DFT results

r²SCAN+rVV10 run on polar orthorhombic (Pca21) HfO2 with Al on 6.25% of the cation sites, Ti on 3.12% of the cation sites and compensating vacancies on 1.56% of the O sites, stress-free, one quasi-random Hf29Al2TiO63 cell, uniform polarization reversal through the tetragonal structure (remark: not checked against measurements; the tetragonal structure is distorted) finished: ferroelectric switching barrier = 71.6 meV per formula unit, reaction energy of polarization switching, E_final − E_initial, without dopant rearrangement = 43.3 meV per formula unit, spontaneous polarisation along c, taken as half the switched charge = 45.5 μC/cm²
DLPNO-CCSD(T)/CBS//B3LYP-D4 plus ωB97M-V/SMD solvation run on the aqueous reaction H2O2 + SiH(SiH3)2(OSiH3) → H2O + SiH(SiH3)(OSiH3)2, undissociated molecules at 1 mol/L in pure water, no explicit solvent (remark: checked against only a few measurements) finished: reaction Gibbs energy ΔrG at 25 °C = -537.2 kJ/mol
GGA-PBEsol run on otherwise H-covered Si(001)-2×1, band of the antisymmetric N-H stretch of NH2 bonded to Ge (one mode per cell) at the reacting site after the step NH3(g) → NH2* + H* (at the two atoms of one dimer (bare Ge and bare Ge)), 2.4 nm² cell (remark: the product may have lower forms) finished: average length of the stretching bonds = 1.024 Å
HSE06 on r²SCAN geometries run on amorphous InGaZnO4 of low density (5.53 g/cm³), O atom (bonded to 3 In and 1 Ga; 3.52 Å from the defect) at interstitial H (charge -1; as H on metal; nearest metals Ga at 1.6 Å, Zn at 2.0 Å, Ga at 2.6 Å, Zn at 3.1 Å and In at 3.2 Å) (remark: such values missed their lab check; a learned potential made the glass; usually not the lowest form at this charge) finished: C_Q(¹⁷O) = 2.94 MHz
LAK run on V_O defect in the TiN(001)–a-Ta₂O₅–TiN(001) sandwich, interface #1, 5.1 Å from the electrode's outermost atomic layer, in amorphous Ta₂O₅, CN = 3 (Ta), 8.6×10¹³/cm² (remark: one site in one model; another charge is nearly as low) finished: Bader charge transfer from defect to electrode, in electrons gained by the electrode = 0.40
ωB97M-V//ωB97X-D3(BJ) run on gaseous W(iPr)F5, name: pentafluoro(isopropyl)tungsten finished: E(anion, optimized) − E(anion, neutral geometry) = -0.53 eV
rev-vdW-DF2 run on a 3-atom Rh cluster on bare GaAs(110), lowest form found, including any reaction with the surface (remark: the same calculation in r2SCAN+rVV10 missed its lab check; an atom lies within the surface; it reacts with the surface, and a lower structure may well be missing; the program warned about an electronic state) finished: energy gain per atom on clustering of isolated adatoms (positive if clustering is favorable) = 0.61 eV, E/atom above the bulk metal = 0.68 eV, per-atom atomisation energy of the adsorbed cluster into gas-phase atoms, leaving the clean slab = 5.43 eV
r²SCAN run on W [Pm-3n], Ru migration by the interstitial mechanism (remark: not checked against measurements) finished: solution energy at the highest saddle point, relative to bulk Ru = 7.55 eV
a mean-field microkinetic model on rev-vdW-DF2 (worse than guessing on published processes) run on thermal ALD recipe for NbSi₂ on silicon-terminated NbSi₂(10-12) with Nb(N(CH₃)₂)5 dosed before SiH₃Cl, doses: 10 Pa for 2 s then 100 Pa for 10 s, with 5 s purges (remark: this model missed its lab check; growth from the precursor alone may be false; the model has no sink for the precursor's carbon, so any that stays limits growth; saturation is unsure, as dense layers rebuild the surface; no growth of NbSi2, with solid Si3N4 favoured; that may be false, as this functional puts deposition too far uphill; not yet steady) finished: net growth per cycle (GPC) of Nb at 100 °C = 0.00 atoms/nm², net growth per cycle (GPC) of Si at 100 °C = 0.00 atoms/nm²
r²SCAN-D4//ωB97X-D3(BJ) run on gas-phase DEA reaction GeF₂(NH₂) + e⁻ → GeF(NH₂)⁻ + F (remark: not checked against measurements) finished: thermochemical onset at 0 K = 3.10 eV
HSE run on hexagonal BN, Na at the B position (Na_B) (remark: a charge may not be stable) finished: maximum stable charge state, q_max = 1 e, lowest stable net charge = -2 e
LDA run on tetragonal polymorph of HfO₂ (P42/nmc), polar-phase (111) in-plane lattice, ε∥ = -1%, this phase in its lowest-energy epitaxial orientation (remark: not checked against measurements) finished: mean electronic dielectric constant = 5.22
r²SCAN run on B at the coincidence interface of Ru(0001) with β-Si₃N₄(0001), one solute per 1.58 nm² of interface, lattice-matched at 25:3 surface cells with a 30° twist, mismatch strain of 2.6% and 2.6% taken up by Si₃N₄ (remark: this method missed its lab check; an idealized interface, with no sites tried inside the Si3N4; includes a transfer of charge that parted faces wouldn't have) finished: Rice-Wang change in cleavage work per impurity atom (negative when embrittling), impurity left on the Si₃N₄ side of the cleaved interface = 1.19 eV, ΔW_sep/A, solute on the Si₃N₄ fracture surface = 0.12 J/m2
r²SCAN+rVV10 run on amorphous-phase HfSiO₄, reaction Si-O + H2 → Si-H + H-O of one molecule with one Si-O bond, at one 1.62 Å bond picked for a low transition state, with the attacked Si bonded to 4 O, and the leaving O to 1 Si and 2 Hf at angles of 98° and 155° to the bond, before the molecule comes (remark: a learned potential made the glass) finished: attacked-Si Bader charge = 3.22 e, Bader charge of the leaving oxygen = -1.50 e
HSE run on polar orthorhombic ZrO₂ (space group Pca2_1) with 12.5% of the cations replaced by Gd and 6.25% of the anions replaced by F, relaxed lattice parameters and positions (zero stress), one Zr₂₈Gd₄O₆₀F₄ SQS, no configurational averaging finished: mean static dielectric constant at fixed strain = 24.3, low-frequency dielectric constant along [100], the long axis, at constant strain = 20.9, ε22(0), electronic plus ionic, at fixed strain = 25.5, clamped static relative permittivity along the polar axis c = 26.6
ωB97X-D3(BJ) run on gaseous AlH⁻, doublet, anion of: aluminium monohydride (remark: more diffuse functions might bind the anion more) finished: zero-point energy correction = 0.092 eV, vibrational wavenumber in the harmonic approximation = 1488 1/cm
DD-RSH-CAM run on ZrO2 [Pca21], vanadium (V, which isn't a vacancy) on Zr's site finished: nearest-neighbor V-O distance (charge state -2) = 2.10 Å, magnitude of the V displacement from its lattice site for defect charge -2 = 0.25 Å, nearest-neighbor V-O distance (charge state -3) = 2.10 Å, magnitude of the V displacement from its lattice site for defect charge -3 = 0.23 Å
transition-state theory on r²SCAN+rVV10 run on clean TiN(100) surface, reaction MoCl5 → MoCl4* + Cl* at a full inhibitor layer of butylphosphonic acid (bound by BuPO3H2 → PC4H10O3* + ½ H2; 5.6 per nm²), less one molecule per cell,, supercell area 1.78 nm², p_gas = 10 Pa (remark: not checked against measurements; a product has no bond to the surface, and might desorb; an unconfirmed saddle; each molecule is taken to wait as the bound ion; the adsorbed precursor is ionized, so this holds only at about one per cell; the product can fall back, so it assumes a further step that takes 1 s; with estimated vibrations) finished: log10 of the site-normalized net reaction rate in s⁻¹ at 250 °C, with competing channels neglected = 1.6, log10 of the site-normalized net reaction rate in s⁻¹ at 400 °C, with competing channels neglected = -0.1, log10 of the site-normalized net reaction rate in s⁻¹ at 550 °C, with competing channels neglected = -2.7
LDA run on Ga-substituted wurtzite Al₀.₆₇Sc₀.₃₃N (25% cation-site substitution), no applied stress, one quasirandom Al₂₀Sc₁₆Ga₁₂N₄₈ supercell, single-domain homogeneous reversal by way of the h-BN-type structure (remark: not checked against measurements) finished: ferroelectric switching barrier = 100.2 meV per formula unit, reaction energy of polarization switching, E_final − E_initial, without dopant rearrangement = 0.5 meV per formula unit
r²SCAN+rVV10 run on Mg in place of Ti paired with a vacancy of O at the 180° domain wall on (100) in tetragonal PbTiO3, with a and b clamped to SrTiO3, charge 0, defect at (0.5, 0.5, 0.5) and (0.5, 0.5, 0) of the non-polar parent's cell, one defect per 65 Å² of wall finished: minimum Mg bond length at the lowest-energy domain-wall site = 1.96 Å, Bader charge on Mg at the lowest-energy domain-wall site = 1.75 e, shortest bond distance around Mg in the more stable domain = 2.01 Å, Bader charge on Mg in the energetically favored domain = 1.75 e
r²SCAN molecular dynamics run on clean TaC(100), recoil ejection of C from the surface, C recoil perpendicular to and away from the surface, outermost site, 5 C–Ta surface bonds, cell area 0.79 nm², 0 K (remark: not checked against measurements; from the kinematics of one elastic head-on hit from behind, so not a sputtering threshold) finished: E_min for He ions to deliver the threshold recoil = 11.9 eV, E_min for Ne ions to deliver the threshold recoil = 9.58 eV, E_min for Ar ions to deliver the threshold recoil = 12.6 eV, E_min for Kr ions to deliver the threshold recoil = 20.4 eV, E_min for Xe ions to deliver the threshold recoil = 29.2 eV, electron beam energy at the knock-on threshold = 46.9 keV
ωB97M-V/C-PCM//B3LYP-D4 run on the aqueous cleavage of the Si-Si bond of SiH(SiH3)(OH)-SiH3 (a cluster model of silicon) by OH⁻, 3 further explicit waters, etchant at 1 mol/L, associative path (remark: this method missed its lab check; the change with temperature is unreliable) finished: log10 of the pseudo-first-order Eyring rate constant per bond in s⁻¹ at 80 °C and 1 mol/L etchant = 5.2
ωB97M-V//ωB97X-D3(BJ) run on electron ionization of gaseous Fe(CO)₄(NH₃) with neutral loss of Fe(CO)₃(NH₃) to leave CO⁺ and 2 free electrons (remark: not checked against measurements; the double hybrid and the other functionals disagree) finished: thermochemical onset at 0 K = 15.15 eV
HSE06+rVV10 on r²SCAN+rVV10 geometries run on isolated Ir atom on defective free-standing ML 1H-MoSe₂ (one V_Se, upper Se sublayer) (remark: the same calculation in r2SCAN+rVV10 missed its lab check) finished: −ΔE_ads at the most stable site, relative to the free atom = 5.65 eV, transition-state energy for penetration relative to the free atom = -2.44 eV, energy relative to an adatom on the pristine sheet at its deepest site = -2.84 eV, energy at the top of the pass-through path measured from the adatom state on the pristine monolayer = 0.36 eV
r²SCAN+rVV10 + transition-state theory with a kT/h prefactor run on Ge_2Si≡Ge• near SiO₂ on relaxed Si₀.₂₅Ge₀.₇₅(001), 0.5 Å into the Si0.25Ge0.75 from interface 2, total charge 0, reaction: Ge• + H2O → Ge-OH + H (remark: one path at one site in one model; the released atom ends up bonded, not free; not checked against measurements) finished: common logarithm of the forward rate coefficient in s⁻¹, with zero-point correction, at 125 °C = -2.2, common logarithm of the forward rate coefficient in s⁻¹, with zero-point correction, at 400 °C = 4.2, zero-point-corrected log10 of the reverse reaction rate in s⁻¹ at 125 °C = 3.7, zero-point-corrected log10 of the reverse reaction rate in s⁻¹ at 400 °C = 7.7
r²SCAN with a full core hole run on amorphous In-Zn mixed oxide with a molar In-to-Zn ratio of 1:3, O atom (neighbours Zn at 1.93 Å (which has 4 O), Zn at 1.96 Å (4 O), Zn at 2.00 Å (4 O), In at 2.26 Å (6 O)), undefected host, quenched structure no. 3, broadening width 1 eV, energies corrected to reproduce the experimental peak in ZnO (remark: such values missed their lab check; a learned potential made the glass) finished: rising-edge energy at 0.25 Mb in the O K-edge absorption spectrum = 532.15 eV, intensity-weighted mean energy of the O K-edge absorption (528–548 eV) = 538.58 eV, E_peak (O K-edge XAS, peak 1 of 3) = 533.9 eV, energy of the 2nd of 3 maxima in the oxygen K-edge X-ray absorption spectrum = 536.1 eV, oxygen K-edge NEXAFS peak position (3rd peak out of 3) = 539.7 eV
harmonic transition-state theory on r²SCAN+rVV10//rev-vdW-DF2 run on cyclo[CH(O)CH₂CH₂CHCHCH₂CH₂CH]* → cod* + O* on Rh(111), cod: 1,5-cyclooctadiene (remark: the same calculation in rev-vdW-DF2 missed its lab check on barriers; the slab's lower magnetic state isn't used) finished: log10 of the forward rate constant in s⁻¹ at 200 °C = 4.6, log10 of the forward rate constant in s⁻¹ at 300 °C = 6.1, log10 of the forward rate constant in s⁻¹ at 400 °C = 7.1, log10 kb (s⁻¹ per site, unit coverages) at 300 °C = -0.7
PW6B95-D3(BJ)//ωB97X-D3(BJ) run on precursor complex for the gas-phase AlH(CH₃)₂ + SiCl₂ → AlH(SiCl₂CH₃)(CH₃) insertion, spin multiplicity 1 (remark: not checked against measurements) finished: 298 K enthalpy referenced to the isolated reactants = -133.6 kJ/mol
CCSD(T)//PBE0-D3(BJ) run on the gas-phase reaction Ta((CH3)3CN)(N(CH3)2)3 → Ta((CH3)3CN)(CH3NCH2)(N(CH3)2) + HN(CH3)2 (remark: not checked against measurements) finished: heat of reaction, ΔH, at 298 K = 263.9 kJ/mol
r²SCAN + T-matrix and Boltzmann transport run on 4H-SiC [P6₃mc], Be at the C position (Be_C), 4H crystal, defect of charge +4, Be shifted off the k-type C site as in a vacancy-interstitial complex, carrier-phonon scattering omitted, orientation-averaged (remark: this method missed its lab check on dopants that give free carriers; the defect's scattering is probably a little low; rough, as it's largely extrapolated to long waves) finished: lattice part of the thermal conductivity at 300 K with 1 × 10²¹ defects per cm³ = 85.4 W m-1 K-1
PBEsol + Boltzmann transport with a constant relaxation time run on Ti5Si3 [P63/mcm], r2SCAN structure (remark: the same calculation in r2SCAN missed its lab check on Hall coefficients for a constant mean free path) finished: ordinary Hall coefficient for B ∥ a and ωcτ ≪ 1 at 295 K (RH < 0 for electrons) = 0.167 ×10⁻¹⁰ m³/C, ordinary part of the weak-field Hall coefficient at 295 K for H//c (RH < 0 if electron-like) = 6.40 ×10⁻¹⁰ m³/C, ordinary ⟨RH⟩ (295 K, B → 0, orientation average) = 2.24 ×10⁻¹⁰ m³/C
RPBE run on (20-25) twin boundary in WC-type TaN (remark: not checked against measurements) finished: grain boundary energy per unit area = 1.856 J/m2